Simulation summary

RuCp2 adsorbed on bare monoclinic HfO2(001), undissociated, 0.95 molecules/nm² by RPA+rSE@PBEsol//r2SCAN+rVV10 (remark: not checked against measurements; the surface is metastable, as it has a lower form; a bond of the surface opens) -> adsorption energy (negative if bound) -1.25 eV
dissociative electron attachment to gas-phase CoHCl2 yielding Cl⁻ and CoHCl by B2GP-PLYP-D3(BJ)//ωB97X-D3(BJ) (remark: not checked against measurements; spin-contaminated) -> thermochemical threshold energy at 0 K -1.15 eV
H-covered Si(001)-2×1, reaction H* + H* → H2(g) (recombinative desorption) at neighbouring atoms of two dimers in one row (Si-H and Sn-H), 2.36 nm² cell by RPBE//r2SCAN+rVV10 (remark: not checked against measurements) -> reaction energy (to the separated products) 1.23 eV, reaction energy (to the adsorbed products, before desorption) 1.25 eV, desorption energy of the gaseous product -0.02 eV
clean (110)-oriented RuAl surface, C atom (bonded to 2 H and O, and to 2 Ru of the surface) of intact adsorbed HCHO, areal coverage of 1.00 per square nanometer by r2SCAN+rVV10 -> shortest bond length C-H 1.09 Å, longest bond length C-H 1.23 Å, bond length C-O 1.37 Å, shortest bond length C-Ru (to the surface) 2.14 Å, longest bond length C-Ru (to the surface) 2.15 Å, height above the adsorbate-free surface's top heavy atom 1.7 Å
gas-phase reaction WCl5 + Si(OCH3)(OSiH3)3 → W(CH3O)Cl4 + SiCl(OSiH3)3, second reactant: a molecular model of a methoxy group; surface modeled: silica by ωB97M-V//ωB97X-D3(BJ) -> Eckart tunneling factor at the highest transition state (100 °C) 1, Eckart tunneling factor at the highest transition state (200 °C) 1, Eckart tunneling factor at the highest transition state (300 °C) 1, Eckart tunneling factor at the highest transition state (400 °C) 1
aluminium in Fm-3m, vacancy-trapped hydrogen, H in 3-fold Al coordination by PBEsol on rescaled r2SCAN geometries -> binding energy of interstitial H to the vacancy (positive if they attract, without zero-point energy) 0.39 eV, binding energy of interstitial H to the vacancy (positive if they attract, with zero-point energy from r2SCAN) 0.40 eV
tetragonal (P42/nmc) ZrO2 doped with V on 12.5% of the cation sites and charge-compensating vacancies on 3.12% of the cation sites, σ = 0, single SQS configuration, Zr27V4O64 by HSE06 on r2SCAN+rVV10 geometries (remark: the same calculation in r2SCAN+rVV10 missed its lab check; the tetragonal cell is distorted, and is tetragonal only on average) -> energy relative to the polar Pca21 phase -31.4 meV per formula unit
Ru at the Σ11 (113)[1-10] symmetric tilt grain boundary in fcc Rh, 1.19 solute atoms per nm² by GGA-PBEsol (remark: the same calculation in r2SCAN missed its lab check; the solute's site lies off the boundary plane) -> segregation energy from its most stable site in bulk Rh (negative if bound) (most stable site) -0.01 eV
hydroxylated α-Al2O3(0001), with 15.3 bridging OH per nm², Zr atom (in C9H17N2Zr; bonded to 2 N and 5 C, and to 3 O of the surface) of the adsorbed product of the step O-H* + ZrCp(NMe2)3 → O-Zr(C5H5)(NMe2)2* + HNMe2, coverage 0.73 per nm² by r2SCAN on r2SCAN+rVV10 geometries (remark: the product may have lower forms) -> Bader charge of Zr (ground state) 2.46 e, Bader charge of Zr (with the core hole, counting its charge) 2.35 e, adsorbate's gain of Bader electrons with the core hole (which overstates the charge transfer) 0.30
indium gallium zinc oxide in P2/m, vacancy–Hf complex (Va_Zn–Hf_In), Ga and Zn ordered in rows, charge 0, spin 1/2, on the In site with 6 O at a mean 2.19 Å, about C1 symmetry, nucleus: Ga with 4 O at 1.84 to 1.88 Å, 2.42 Å from the atom with the most spin by HSE (remark: this charge is never the stable one) -> net spin on the atom (in its Voronoi cell) -0.005 electrons, net s spin on the atom (in its PAW sphere) -0.003 electrons, net p spin on the atom (in its PAW sphere) -0.005 electrons, net d spin on the atom (in its PAW sphere) 0.002 electrons
gas-phase reaction Rh2Cl2(PF3)4 → Rh2Cl2(PF3)3 + PF3 by ωB97M(2)//PBE0-D3(BJ) (remark: not checked against measurements) -> reaction enthalpy at 298 K 216.3 kJ/mol
decomposition of adsorbed Ni(cyclo[CCHCHCHCH])(CH2CHCH2) to adsorbed Ni(CH2CHCH2) and adsorbed cyclo[CCHCHCHCH] on the silicon-terminated (111) surface of NiSi2 by harmonic transition-state theory on optB88-vdW//rev-vdW-DF2 (remark: the same calculation in rev-vdW-DF2 missed its lab check on barriers; the barrier may be far too high, as the path may not begin at the reactant's lowest pose) -> log10 of the forward rate constant in s⁻¹ (200 °C) 9.0, log10 of the forward rate constant in s⁻¹ (300 °C) 9.9, log10 of the forward rate constant in s⁻¹ (400 °C) 10.6, log10 of the backward rate constant in s⁻¹ (300 °C, per site at unit coverages) 5.1
carborundum in F-43m, undissociated screw dislocation, Burgers vector 1/2⟨110⟩, line along ⟨110⟩, core structure: glide set, reconstructed with a double period, dipole array with cores 15 Å apart by dielectric-dependent r2SCAN hybrid on r2SCAN geometries (remark: the same calculation in r2SCAN missed its lab check; the lowest core is split in two, so its energy depends on the cell) -> core energy above that of the lowest structure in r2SCAN 0.059 eV/Å
CH3C(O)CHCHC(CC)CC(a) → CH2C(O)CHCHC(CC)CC(a) + H(a) on the Ru(10-11) facet by r2SCAN+rVV10//rev-vdW-DF2 (remark: the same calculation in rev-vdW-DF2 missed its lab check; the barrier may be far too high, as the path may not begin at the reactant's lowest pose) -> activation barrier from the adsorbed reactant 0.55 eV
CH4 on 1 ML H-capped Si(111) (one H atop each top Si), undissociated, 0.87 molecules/nm² by RPA@PBEsol//r2SCAN+rVV10 (remark: not checked against measurements) -> adsorption energy (negative if bound) -0.06 eV
elementary step *AlH(N(CH3)3) → *AlH + *N(CH3)3 on the (110) surface of tungsten by optB88-vdW//rev-vdW-DF2 (remark: the same calculation in rev-vdW-DF2 missed its lab check) -> activation barrier from the adsorbed reactant 1.11 eV
bare C54-TiSi2(001) slab, full inhibitor layer of (dimethylamino)trimethylsilane (bound by SiMe3(NMe2) → SiC3H9* + C2H6N*), A = 1.57 nm², θ = 1.3 molecules nm⁻² by optB88-vdW//r2SCAN+rVV10 (remark: r2SCAN+rVV10 missed its lab check on layers' densities and losses; its electronic state is in doubt; the slab has a lower form) -> mean reaction energy per molecule -1.33 eV, reaction energy of putting back the most weakly held molecule -1.41 eV
gaseous GaClI, name: chloroiodogallium by binary-encounter-Bethe (BEB) theory on Hartree-Fock orbitals with an ωB97M-V threshold (remark: not checked against measurements) -> peak total electron-impact ionization cross section 11.2 Å², electron energy at the peak of the ionization cross section 61 eV
In-Zn-O in the amorphous phase (In:Zn at. ratio 5:1), Zn atom (bonded to 5 O; 3.78 Å from the defect) at interstitial H (charge +1; as a hydroxyl; nearest metals In at 2.4 Å, Zn at 2.5 Å, In at 2.6 Å, Zn at 2.9 Å and In at 3.2 Å) by r²SCAN (remark: not checked against measurements; a learned potential made the glass; without the cell's charged background, about 0.2 eV higher per unit of positive charge; with the core hole its sign may differ) -> initial-state Zn 1s binding-energy shift (relative to its element's mean in the defect-free film) -0.04 eV, initial-state Zn 1s binding-energy shift (relative to the same atom without the defect) 0.03 eV
tantalum heminitride in P-31m, W diffusion by exchange with a vacancy, Ta-site substitutional–vacancy pair, vacancy also on the Ta site by r²SCAN -> Bader charge of W (in the lowest state) 0.34 e, magnetic moment of W (in the lowest state) 0.0 μB, relaxation volume (in the lowest state) -5.7 Å³, shortest W-N distance (in the lowest state) 2.10 Å
zinc-blende gallium monophosphide in F-43m, Ga-site Hf, chemical potentials referenced to the elemental phases by rev-vdW-DF2 with HSE06 band edges (remark: not checked against measurements) -> formation energy with Fermi level in mid gap 0.86 eV, most stable charge with Fermi level in mid gap 1 e
gas-phase dissociative electron attachment e⁻ + BCl2(NEt2) → BCl(NEt2) + Cl⁻ by PBE0-D3(BJ)//ωB97X-D3(BJ) (remark: not checked against measurements) -> thermochemical threshold energy at 0 K 1.57 eV
gas-phase reaction WI2 → WI + I by a collision-limit estimate on PBE0-D3(BJ) (remark: not checked against measurements) -> log10 of an upper bound on the high-pressure rate constant in s⁻¹ (200 °C) -17.9, log10 of an upper bound on the high-pressure rate constant in s⁻¹ (300 °C) -12.0, log10 of an upper bound on the high-pressure rate constant in s⁻¹ (400 °C) -7.9
Al(N(CH3)2)2F* → Al(N(CH3)2)F* + N(CH3)2* on the Al-terminated Al3Ta(110) surface by RPBE//rev-vdW-DF2 (remark: this method puts whole depositions too far uphill) -> reaction energy (each species adsorbed separately) 0.31 eV
an O vacancy near the interface of Al2O3 on Al0.25Ga0.75N(0001), 1.1 Å into the amorphous Al2O3 from interface 2, the N face, (000-1), of Al0.25Ga0.75N against Al2O3, at a site bonded to 3 Al by TASK (remark: one site in one model; shallow levels aren't counted; a nearby site is lower; a lower state of another sort isn't counted; the defect moves or rebonds away from this site; a lower structure may be missing) -> stable charge with the Fermi level at the VBM of Al0.25Ga0.75N 2 e, stable charge with the Fermi level at the CBM of Al0.25Ga0.75N -1 e
gas-phase dissociative electron attachment e⁻ + MoCpF2 → MoCpF⁻ + F by PBE0-D3(BJ)//ωB97X-D3(BJ) (remark: not checked against measurements; a ground state's spin is unsure) -> thermochemical threshold energy at 0 K 4.35 eV
single gas-phase pair of neutral Mn and Rh atoms, lowest-energy state found, zero impact parameter, as a function of c.m. collision energy by scalar-relativistic r2SCAN (remark: not checked against measurements) -> distance of closest approach (at 1000 eV) 0.599 Å, distance of closest approach (at 3000 eV) 0.4199 Å
LuRuGe in Pnma, r2SCAN structure, axes b < a < c by GGA-PBEsol -> product ρλ of resistivity and mean free path (constant mean free path, along a) 26.5 ×10⁻¹⁶ Ω m², product ρλ of resistivity and mean free path (constant mean free path, along b) 10.3 ×10⁻¹⁶ Ω m², product ρλ of resistivity and mean free path (constant mean free path, along c) 14.8 ×10⁻¹⁶ Ω m², product ρλ of resistivity and mean free path (constant mean free path, from the conductivity's mean over directions) 14.8 ×10⁻¹⁶ Ω m²
wurtzite AlN(0001) capacitor with short-circuited Mo(110) electrodes, 12 cation layers thick, bcc Mo strained to match the film, abrupt interfaces, single domain by RPBE on r2SCAN+rVV10 geometries (remark: not checked against measurements) -> out-of-plane electric field in the film (negative if it opposes the polarization) 2.2 MV/cm
AlN(0001) with NH3 on one quarter of the topmost Al atoms and NH2 on all the others, band of the wag of NH2 bonded to Al (mixed with the torsion of NH2 bonded to Al; motion of the slab's own bonds; the 3rd highest in wavenumber of 3 such; 6 modes per cell), A_cell = 1.0 nm² by r2SCAN+rVV10 (remark: the slab has an unscreened polarization field) -> harmonic wavenumber (intensity-weighted mean) 575 cm-1, harmonic wavenumber with D in place of H 435 cm-1
AlHBr2 adsorbed on Al-terminated γ-TiAl(110) by optB88-vdW//rev-vdW-DF2 (remark: the same calculation in rev-vdW-DF2 missed its lab check on binding energies) -> harmonic free energy of adsorption at 10 Pa (200 °C) -0.73 eV, harmonic free energy of adsorption at 10 Pa (300 °C) -0.47 eV, harmonic free energy of adsorption at 10 Pa (400 °C) -0.20 eV
B4 zinc monoxide, Zn-site Cu, lowest-energy configuration for each charge state by HSE (remark: not checked against measurements) -> transition level above valence band (+1/0) 0.19 eV, pressure coefficient of the transition level's height above the valence band (+1/0) -5 meV/GPa, pressure coefficient of the transition level's depth below the conduction band (+1/0) 21 meV/GPa